r2SCAN+U predicts that V3O6(AsO4) (P-4m2) has a formation energy of -2.04 eV per atom.
r2SCAN+rVV10 predicts that LiCa3Te4 (Pm-3m, no. 221) has a formation energy of -1.54 eV per atom.
r²SCAN gives Sc2ZnN (P63/mmc, no. 194) a formation energy of -1.13 eV per atom.
r²SCAN predicts that Zr4PbC3 (R-3m, no. 166) has a formation energy of -0.90 eV per atom.